Computed values

Calculations on a C atom (in C2H5; bonded to 2 H and C, and to 3 Ru of the surface) of the adsorbed product of the step ZnEt2 → ZnEt* + Et* on bare Ru(0001) slab (adsorbed at a surface density of 0.99 × 10¹⁴ per cm²) with r2SCAN on r2SCAN+rVV10 geometries (remark: the product may have lower forms) yield a Bader charge on C in the ground state of -0.31 e, a QTAIM charge of C in the presence of the core hole, including the hole's charge of -1.06 e and a core-hole-induced increase in the adsorbate's Bader electron count (overestimates CT) of 0.75.

With RPBE on PBEsol geometries, we obtain for O interstitial at the 1/2⟨110⟩ edge dislocation in Rh (Fm-3m) (slip vector 1/2⟨110⟩ on (111), line sense along ⟨112⟩, one defect per 9.3 Å of dislocation length) (remark: the same calculation in r2SCAN missed its lab check in other metals) a defect–dislocation binding energy, positive for attraction of 1.24 eV.

With LAK on r2SCAN geometries, we obtain for an In atom (bonded to 4 O at 2.04 to 2.11 Å) in amorphous indium gallium zinc oxide with an atomic ratio of In:Ga:Zn = 2:1:1 (defect-free, melt-quenched sample 6) (remark: such values missed their lab check, which had only other elements; a learned potential made the glass) a QCC C_Q for In-115 of 109 MHz.

Calculations on the reaction O-H* + HfCpCl3 → O-Hf(C5H5)Cl2* + HCl (HfCpCl3 = trichloro(cyclopentadienyl)hafnium) on hydroxylated ZrO2(-111) in the monoclinic phase, with 4.5 bridging OH/nm² (1.33 nm² periodic slab model) with HSE06-D3(BJ)//r2SCAN+rVV10 (remark: r2SCAN+rVV10 missed its lab check on barriers; a higher saddle may lie on the way; an unconfirmed saddle; includes a rearrangement of the surface) yield a barrier height measured from the adsorbed state of 1.63 eV.

With DFT-r2SCAN, we obtain for an O vacancy (charge +1; the missing O was bonded to 3 In and 1 Zn; nearest metals In at 2.1 Å, In at 2.3 Å, In at 2.4 Å, Zn at 2.4 Å and Zn at 3.0 Å) in a-InGaZnO4 (remark: not checked against measurements; a learned potential made the glass; it may ionize in a larger cell; this form is never the stable one in HSE06) an rms EPR linewidth ΔB_rms (whole pattern, In, Ga and H hyperfine structure) of 329.8 mT, a standard deviation σ of the entire In, Ga and H hyperfine pattern in ESR after removing the nucleus with the largest contribution of 60.9 mT and a participation ratio (PR) of the spin density as a fraction of a roughly 170-atom cell of 0.069.

Calculations on interstitial H near the interface of HfO2/SiO2 on Si0.75Ge0.25(001) strained to Si (0.7 Å into the amorphous SiO2 from interface 4, the lower (001) face of Si0.75Ge0.25 against SiO2, bonded to 1 O at charge +1, bonded to 1 Si at charge -1) with TASK (remark: one site in one model; shallow levels aren't counted; its depth differs with its charge) yield a thermodynamically stable charge state for all Fermi levels in the Si0.75Ge0.25 gap of -1 e.

With DD-PBE0 on HSE06 geometries, we obtain for interstitial C in 4H-SiC (P63mc) (4H polytype, charge 0, spin 1, about Cs symmetry, nucleus: C with 1 C at 1.36 Å and 2 Si at 1.78 Å, part of the defect and with the most spin) an isotropic HFCC for ¹³C of 15.3 MHz, a ¹³C anisotropic hyperfine parameter b (A∥ = a + 2b) of 25.5 MHz and a Voronoi spin population of the atom of 0.649 electrons.

Calculations on Si on O's site in cubic Y2O3 (Ia-3) (in the growth that favours it most, with chemical potentials relative to the elements of -0.2 eV for Si and -5.38 eV for O) with r2SCAN with HSE06 band edges (remark: an unsure finite-size correction; not checked against measurements) yield a defect formation energy at the valence band maximum (q = +6) of -14.15 eV, a defect formation energy at the valence band maximum (q = +5) of -12.17 eV, a defect formation energy at the valence band maximum (q = +4) of -10.09 eV and a defect formation energy with EF halfway between the VBM and CBM of 1.22 eV.